Calculated properties

crystal & space group & system & functional & remark & result \\
\hline
monoclinic MgO$_8$W$_2$Zn & No. 3 & neutral vacant W site (VW) (site 2 of 2), 24-atom cell & LDA & - & net μ$_{spin}$ per cell 6 μB; maximum atom-resolved spin moment 1.197 μB \\
trigonal HfS$_6$SnZr & No. 156 & Bi-on-Zr substitution (BiZr), 1 in 4 & GGA-PBE & doubtful & net μ$_{spin}$ per cell 0.247 μB; maximum atom-resolved spin moment 0.031 μB \\
monoclinic LaNb$_2$O$_8$Y & No. 5 & neutral La interstitial (La$_{i}$), 24-atom cell & GGA-PBE & doubtful & net μ$_{spin}$ per cell 0.926 μB \\
ordered GaSe$_{0.5}$S$_{0.5}$ & - & neutral vacant Ga site (VGa) (next to 1 Ga and 3 Se) in a sheet, 36-atom cell & GGA-PBEsol & - & net μ$_{spin}$ per cell 1 μB; maximum atom-resolved spin moment 0.135 μB \\
triclinic Bi$_2$MnSe$_4$ & No. 2 & neutral vacant Se site (VSe) (site 3 of 4), 28-atom cell & r²SCAN & not the ground state & net μ$_{spin}$ per cell 20 μB; maximum atom-resolved spin moment 4.282 μB \\
CaHfNi10 & P6/mmm & Cd substituting for Ni (site 1 of 3), 10% Cd & GGA-PBE & doubtful & net μ$_{spin}$ per cell 1.843 μB \\
InGa3Se4 & P3m1 & neutral In vacancy, 32-atom cell & PBE+D3(BJ) & doubtful: the moment doesn't fit the electron count, so bands are partly filled on this k-mesh & net μ$_{spin}$ per cell 0.784 μB; maximum atom-resolved spin moment 0.118 μB \\
demicheleite-(I) (BiIS) & No. 62 & neutral vacant Bi site (VBi), 24-atom cell & GGA-PBE & - & net μ$_{spin}$ per cell 1 μB; maximum atom-resolved spin moment 0.062 μB \\
rhombohedral Al$_3$As$_5$GaIn & No. 160 & Zn-on-In substitution (ZnIn), 1 in 4 & RPBE & doubtful & net μ$_{spin}$ per cell 0.379 μB; maximum atom-resolved spin moment 0.032 μB \\
hexagonal ordered InTe$_{0.5}$Se$_{0.5}$ & No. 186 & Pb-on-In substitution (PbIn) (next to 1 In and 3 Te), 1 in 16 & LDA & doubtful: the moment doesn't fit the electron count, so bands are partly filled on this k-mesh & net μ$_{spin}$ per cell 0.553 μB; maximum atom-resolved spin moment 0.114 μB \\
Cd3ZnS3Se & Pm & Ag substituting for Zn, 1 in 4 & LDA & doubtful & net μ$_{spin}$ per cell 0.000 μB; maximum atom-resolved spin moment 0.000 μB \\
orthorhombic CaCl$_3$Cs & No. 65 & neutral vacant Ca site (VCa), under -1.5% of biaxial strain in the (110) plane (on the ordered crystal's own axes), 30-atom cell & r²SCAN & - & net μ$_{spin}$ per cell 2 μB; maximum atom-resolved spin moment 0.225 μB \\
AlBN2 & P3m1 & Ge substituting for B, 1 in 9 & AM05 & - & net μ$_{spin}$ per cell 0.969 μB; maximum atom-resolved spin moment 0.246 μB \\
ZrO2 & P42/nmc & Bi substituting for Zr, 1 in 8 & GGA-PBE & - & net μ$_{spin}$ per cell 0.999 μB; maximum atom-resolved spin moment 0.162 μB \\
SnSiO4 & I41/amd & neutral Sn vacancy, 36-atom cell & r²SCAN & - & net μ$_{spin}$ per cell 4 μB; maximum atom-resolved spin moment 0.462 μB \\
cubic O$_2$Ti & No. 227 & Ga-on-Ti substitution (GaTi), 1 in 8 & r²SCAN & - & net μ$_{spin}$ per cell 1 μB; maximum atom-resolved spin moment 0.107 μB \\